Computed values

HSE06 ΔSCF on r²SCAN+rVV10 geometries gives an F atom (in F5Mo; bonded to Mo; F-Mo 1.81 Å; one of 3 alike) of reacted MoF6 (split into F5Mo (on Hf and O) and F (on Hf)) on (001) facet of monoclinic-phase HfO2, fluorinated to 7.6 bridging F per nm² (at a coverage of 0.95/nm²) (remark: not checked against measurements; one of several forms of this termination; the surface is metastable, as it has a lower form; other products may be lower; less sure, as electrons probably drifted into a level that the hole pulls down) a F 1s XPS chemical shift referenced to the F atom bonded to Mo in the free MoF6 molecule of -1.44 eV.
DFT (r2SCAN) predicts that a free-standing [2-1-10] NW (diameter 1.15 nm) of Ni2Al3 (P-3m1) (31 atoms per unit cell, composition Al19Ni12) has a mean bond-length relaxation (d_relaxed − d_ideal)/d_ideal from the ideal cut of -0.8 % and a maximum transverse internuclear separation d_max in the wire of 11.0 Å.
RPBE gives Cu at the Ir(111)/TaN(0001) coincidence interface with N-terminated WC-type TaN (one solute per 1.02 nm² of interface, lattice-matched at 16:13 surface cells with a 13.9° twist, mismatch strain of 2.7% and 2.7% taken up by TaN) (remark: the same calculation in r2SCAN missed its lab check; an idealized interface, with no sites tried inside the TaN; the fracture surfaces are metastable) a Rice-Wang change in cleavage work per impurity atom (negative when embrittling), impurity left on the Ir side of the cleaved interface of -1.20 eV.
all-electron r²SCAN ΔSCF on r²SCAN+rVV10 geometries gives a Cl atom (bonded to 3 F) of gaseous chlorine trifluoride (ClF3) (isolated gas-phase molecule) a Cl 2p3/2 XPS chemical shift referenced to the Cl atom bonded to H in the free HCl molecule of 5.20 eV.
ωB97M-V/SMD//B3LYP-D4 with no outer waters gives [Bi(SO4)2(H2O)6]⁻ dissolved in water (distorted dodecahedral, singlet, ligand bound by 2 sulfuryl O; ligand, in any protonation state: sulfate) an IAO-derived charge on the bismuth atom of 1.78 e, an average IAO charge per SO4 ligand of -1.60 e, an average IAO charge per water ligand of 0.07 e and an IAO partial charge of the most positively charged hydrogen atom of 0.427 e.
hybrid DFT (HSE06) predicts that an In dangling bond (back-bonded to two As and one O) near the Al2O3/In-terminated InAs(001) interface (InAs side of interface 2 with Al2O3 (lower InAs(001) face, cation-terminated), distance 0.5 Å) (remark: one site in one model; a nearby site is lower; a lower state of another sort isn't counted; a charge may be bound only by the small cell; this method failed its lab check on Si and SiC) has a disproportionation energy U_eff for 2 D^q → D^(q+1) + D^(q−1), q = 0 of 0.23 eV.
hybrid DFT (HSE06) predicts that the C–vacancy complex (C_{B}–V_{B}) in h-boron nitride (P6_3/mmc) (at the measured lattice, charge -1, spin 1/2, about Cs symmetry, nucleus: N with 2 B at 1.38 to 1.40 Å, 2.52 Å from the atom with the most spin) has a ¹⁴N A-tensor eigenvalue of smallest magnitude of 74.5 MHz, a nitrogen-14 hyperfine interaction tensor eigenvalue with the middle absolute value of 77.5 MHz, a principal ¹⁴N hyperfine coupling constant of largest magnitude of 140 MHz and a core-polarization contribution to the ¹⁴N isotropic hyperfine coupling constant of -20.8 MHz.
DFT (r2SCAN) gives magnesium at the Σ11 (113)[1-10] symmetric tilt boundary of body-centered cubic Mo (one impurity atom per 0.99 nm²) (remark: this method missed its lab check) a segregation energy at the preferred site with respect to the substitutional position in bulk Mo (negative = exothermic) of -1.16 eV.
PBEsol on r²SCAN geometries predicts that one impact of a neutral 25 eV Xe atom on Si(100)-(2×1), with one F on each dimer atom (incident along the normal, on a line that passes 1.31 Å from Si 2.5 Å below the top and 0.63 Å from Si 3.9 Å below the top, slab at 0 K) (remark: not checked against measurements; a longer run might end differently; one trajectory, not a mean) has a ΔE_lasting = E(relaxed slab with Xe) + E(whatever left it, at rest) − E(untouched slab) − E(free Xe) of 9.18 eV.
DD-r²SCAN gives the Ga–vacancy complex (Ga_{Si}–V_{Si}) in 4H-carborundum (both defect sites at hexagonal (h) Si positions, net magnetization 1 μB in charge state 0 and 2 μB in charge state -1, with charge state -1 in a metastable structure) (remark: the same atoms are lower as another defect; may be a broken-symmetry spin state; the spin is unsure; the pair isn't bound at some charges; such values missed their lab check) a reorganization energy in charge state 0, from the optimized geometry of charge state -1 of 0.27 eV, a HR factor, q = 0, starting at the q = -1 geometry of 4.6, an effective phonon frequency ħΩ for charge state 0 in the 0/-1 configuration coordinate diagram of 47 meV, a reorganization energy in charge state -1, from the optimized geometry of charge state 0 of 0.31 eV, a HR factor, q = -1, starting at the q = 0 geometry of 5.2 and an effective phonon frequency ħΩ for charge state -1 in the 0/-1 configuration coordinate diagram of 50 meV.
DFT (r2SCAN) gives migration of the F interstitial in hafnium diboride (P6/mmm) (remark: not checked against measurements) a migration energy Em within the (001) plane excluding ZPE of 1.43 eV and a (001) in-plane migration barrier with zero-point correction of 1.40 eV.
RPBE on r²SCAN geometries gives Cr migration by the vacancy mechanism in IrO2 (P42/mnm) (on Ir's site, paired with a vacancy of Ir) (remark: not checked against measurements; activation energies built on it missed their lab check) an activation energy for migration in three dimensions of 3.90 eV and a peak energy of the highest impurity–vacancy exchange step, measured from the most strongly bound impurity–vacancy pair of 2.57 eV.
LAK on r²SCAN geometries predicts that a Ga atom (neighbours O at 1.85, 1.93, 2.02 and 2.14 Å; H at 1.60 Å; nearest metal Zn at 2.77 Å; 1.6 Å from the defect) at an O vacancy with one H 3.7 Å away (charge -1; as H on metal; the missing O was bonded to 1 Ga and 3 Zn; the metals nearest to the vacant site are Ga at 1.3 Å, Ga at 1.7 Å, Zn at 2.3 Å, Zn at 3.3 Å and Zn at 3.4 Å) in amorphous In-Ga-Zn-O (In:Ga:Zn = 1:3:6) (remark: such values missed their lab check; a learned potential made the glass; metals trap two of the electrons, and in HSE06 such forms are almost never as stable as charge +1; the sign means little, as η is near 1) has a ⁷¹Ga QCC (C_Q) of -22.9 MHz and a η (EFG) of 1.
transition-state theory on r²SCAN+rVV10 gives the reaction GeH4(g) → GeH3* + H* (dissociative adsorption; GeH3 goes to the In rest atom and H to the In adatom) at an adatom and the nearest rest atom (bare In and bare In) on clean InN(0001)-2×2 with In adatoms (1.30 nm² cell) (remark: this method missed its lab check on barriers; its electronic state is in doubt; the path was followed in a higher electronic state; the surface has already gained unpaired spins) a log10(k/s⁻¹) from the adsorbed state at 400 °C of 7.8, a log10(k/s⁻¹) from the adsorbed state at 550 °C of 8.5 and a log10(k/s⁻¹) from the adsorbed state at 700 °C of 9.0.
DFT (r2SCAN) gives an O atom (bonded to 1 In and 2 Ga; 2.81 Å from the defect) at an O vacancy (charge +2; the missing O was bonded to 2 In and 1 Ga; nearest metals In at 2.2 Å, In at 2.3 Å, Ga at 2.8 Å, Ga at 3.3 Å and Ga at 3.5 Å) in In-Ga-O in the amorphous phase (In:Ga at. ratio 1:2) (remark: not checked against measurements; a learned potential made the glass; includes a lasting rearrangement of the glass; without the cell's charged background, about 0.2 eV higher per unit of positive charge; with the core hole its sign may differ) an initial-state contribution to the O 1s binding energy shift from the average over O atoms in the defect-free film of 0.02 eV and an O 1s binding energy shift without final-state effects, relative to the same atom in the absence of the defect of 0.25 eV.
RPBE gives titanium diffusion along the (11-23)[1-100] symmetric tilt grain boundary in hexagonal close-packed ruthenium (remark: the same calculation in r2SCAN missed its lab check; may depend on the cell's width) a Q along [11-2-2] (formation + migration) of 2.52 eV, an activation energy difference relative to bulk diffusion, along the easiest direction of -2.27 eV and a Qgb,min − Q_bulk + E_seg of -3.05 eV.
detailed balance with unit sticking on optB88-vdW//rev-vdW-DF2 predicts that the HCOOH adsorbate on Pt(111) (remark: the same calculation in rev-vdW-DF2 missed its lab check on binding energies) has a log10 of the desorption rate constant in s⁻¹ at 200 °C of 9.9, a log10 of the desorption rate constant in s⁻¹ at 300 °C of 11.0 and a log10 of the desorption rate constant in s⁻¹ at 400 °C of 11.7.
DFT (r2SCAN) predicts that an O atom (bonded to 1 In, 2 Ga and 1 Zn at 1.91 to 2.16 Å) in amorphous In-Ga-Zn oxide (In:Ga:Zn = 1:4:1) (defect-free, quenched sample 6) (remark: such values missed their lab check; a learned potential made the glass) has a C_Q(¹⁷O) of -1.55 MHz and a η (EFG) of 0.23.
optB88-vdW//rev-vdW-DF2 gives the step Ir(C8H12)* → Ir(cyclo-CH2CH2CHCHCH2CHCHCH)* + H* on Ir(100) (cod: 1,5-cyclooctadiene) (remark: this method puts whole depositions too far uphill) a reaction energy relative to isolated adsorbed species, without coadsorbate interactions of 0.00 eV.
DFT (r2SCAN) predicts that the 10 non-hydroxyl O atoms (those within 4 Å of the defect) at interstitial H (charge -1; as a hydroxyl; nearest metals Zn at 2.5 Å, In at 2.5 Å, Zn at 2.5 Å, In at 2.6 Å and Zn at 2.6 Å) in InGaZnO4 quenched into the amorphous state at 3 K ps⁻¹ (remark: not checked against measurements; a learned potential made the glass; it may ionize in a larger cell; metals trap two of the electrons, and in HSE06 such forms are almost never as stable as charge +1; includes a lasting rearrangement of the glass; without the cell's charged background, about 0.2 eV higher per unit of positive charge) has a mean O 1s binding energy shift in the initial-state approximation, relative to the same atoms without the defect of -0.27 eV.
r²SCAN+rVV10 predicts that the reaction Si-O + NH3 → Si-NH2 + H-O of one molecule with one Si-O bond in vitreous TiSi2O6 (at one 1.61 Å bond selected for low product energy, attacked Si coordinated by 4 O, leaving O by 1 Si and 1 Ti, Si–O–Ti angle 159°) (remark: a learned potential made the glass; other bonds change too; the highest of 3 saddles; rough, as the saddle's unstable mode wasn't resolved; includes a lasting rearrangement of the glass) has a zero-point vibrational energy (ZPVE) correction to the saddle-point energy relative to the free molecule and the gas-free glass of 0.03 eV.
DFT (LDA) predicts that antipolar orthorhombic (Pbca) ZrO2 with Al on 12.5% of the cation sites and compensating vacancies on 3.12% of the O sites (clamped to the polar phase's (001) plane at -2% biaxial strain, in its own lowest orientation, one quasi-random Zr28Al4O62 cell) (remark: not checked against measurements; the polar phase is strongly distorted) has an energy difference from the polar Pca2_1 film, E − E_film(Pca2_1) of 2.9 meV per formula unit.
rev-vdW-DF2 gives Al(CH3CH(CH2)CH3)2(dmap) adsorbed on Al-terminated NiAl(100) (dmap: 1-dimethylamino-2-propoxide) an adsorbate C–O bond length of 1.45 Å and a longest C-N bond length in the adsorbate of 1.51 Å.
binary-encounter-Bethe (BEB) theory on G0W0 levels//ωB97X-D3(BJ) predicts that gaseous FeF(CO)3 (name: tricarbonylfluoroiron) (remark: not checked against measurements; a ground state's spin is unsure) has a total electron-impact ionization cross section Q_ion(8 eV) of 0.0146 Å², a total electron-impact ionization cross section Q_ion(10 eV) of 0.207 Å², a total electron-impact ionization cross section Q_ion(12 eV) of 0.584 Å², a total electron-impact ionization cross section Q_ion(15 eV) of 1.36 Å², a total electron-impact ionization cross section Q_ion(20 eV) of 3.44 Å² and a total electron-impact ionization cross section Q_ion(30 eV) of 7.63 Å².
PBEsol + non-self-consistent spin-orbit coupling on rescaled r²SCAN geometries predicts that a suspended (110)-oriented film, 0.71 nm in thickness, of zirconium trialuminide (I4/mmm) (D0₂₃, 5 layers, double-sided Al termination, 300 K, conduction along [1-1-1]) (remark: not checked against measurements) has a ballistic electrical conductance per unit transverse length of 4.46 G₀/nm, an area-specific ballistic conductance G_bal/A of 0.490 ×10¹⁵ S/m², a ballistic conductance per unit area relative to bulk of 1.56 and a (σ/τ)/(σ/τ)_bulk at equal constant τ of 1.25.
rev-vdW-DF2 gives the Rh(PF3) adsorbate on the RhAl(110) slab with mixed Al–Rh termination and a pre-existing Al adlayer of 11.9 atoms/nm² (A = 1.01 nm²) a Bader charge on the adsorbate (net) of -1.62 e, an adsorption-induced work function change of 0.02 eV and a wavenumber of the stiffest harmonic adsorbate mode of 804 cm-1.
transition-state theory on rev-vdW-DF2//r²SCAN+rVV10 gives the reaction Si2H6(g) → SiH3* + SiH3* (dissociative adsorption) at the two atoms of one dimer (bare As and bare As) on clean c(4×4)β surface of AlAs(001) (dimer in the middle of its block, 1.28 nm² surface cell) (remark: r2SCAN+rVV10 missed its lab check on barriers) a log10 of the number of barrier crossings per second per free site from the gas at 1 Torr and 400 °C of -8.1, a log10 of the number of barrier crossings per second per free site from the gas at 1 Torr and 550 °C of -6.2, a log10 of the number of barrier crossings per second per free site from the gas at 1 Torr and 700 °C of -4.8, a log10(k/s⁻¹) from the adsorbed state at 400 °C of -0.4, a log10(k/s⁻¹) from the adsorbed state at 550 °C of 1.9 and a log10(k/s⁻¹) from the adsorbed state at 700 °C of 3.5.
optB88-vdW//rev-vdW-DF2 predicts that HCN* → CN* + H* on Si-terminated HfSi(210) (b < c < a) (remark: the same calculation in rev-vdW-DF2 missed its lab check) has an energy barrier for the surface reaction from the adsorbed initial state of 0.81 eV and an Ea,app (from the gas-phase reactant) of -0.88 eV.
transition-state theory on RPBE with r²SCAN+rVV10's prefactor gives a single Ni adatom on Au(111) with both in-plane lattice constants reduced by 1.5% (remark: not checked against measurements) a single-path hopping rate in the most favorable direction at 25 °C of 7.3e+10 s⁻¹ and a single-path hopping rate in the most favorable direction at 100 °C of 1.6e+11 s⁻¹.
DFT-PBEsol predicts that the band of the Si-O stretch of OH bonded to Si (the lower in wavenumber of 2 such; one mode per cell) at the reacting site after the step O-H* + SiMe3(NMe2) → O-SiMe3* + HNMe2 on α-quartz SiO2(0001) surface with 9.7 geminal silanols/nm² (simulation cell of 1.4 nm²) (remark: not checked against measurements; the product may have lower forms; less sure, as it couples to atoms that were held) has an infrared intensity per cell for polarization perpendicular to the surface of 3.3 km/mol.
LAK on r²SCAN geometries predicts that an H atom (neighbours Ga at 1.57 Å (which has 4 O); nearest O at 2.45 and 2.49 Å) at an O vacancy with one H 2.9 Å away (charge 0; as H on metal; the missing O was bonded to 3 Ga; the metals nearest to the vacant site are Ga at 1.7 Å, Ga at 1.8 Å, Ga at 2.2 Å, Ga at 3.4 Å and Ga at 3.4 Å) in Ga-Zn-O in the amorphous phase (Ga:Zn at. ratio 5:1) (remark: not checked against measurements; a learned potential made the glass; this form is never the stable one in HSE06) has an isotropic hyperfine coupling a_iso(¹H) of 12.1 MHz, a smallest-magnitude principal value of the ¹H hyperfine tensor of 11.0 MHz, a ¹H HFCC (intermediate-magnitude principal component) of 11.0 MHz and a ¹H A-tensor principal value (largest by absolute value) of 14.3 MHz.
DFT (r2SCAN) predicts that an O atom (bonded to 1 Ga and 2 Zn; to 1 Ga and 3 Zn without the defect; 2.84 Å from the defect) at an O vacancy (charge 0; the missing O was bonded to 1 Ga and 3 Zn; nearest metals Zn at 1.6 Å, Ga at 1.6 Å, Zn at 2.4 Å, Zn at 2.4 Å and Ga at 3.2 Å) in Ga-Zn-O in the amorphous phase (Ga:Zn at. ratio 1:5) (remark: such values missed their lab check; a learned potential made the glass) has a C_Q(¹⁷O) of 5.57 MHz and a η (EFG) of 0.40.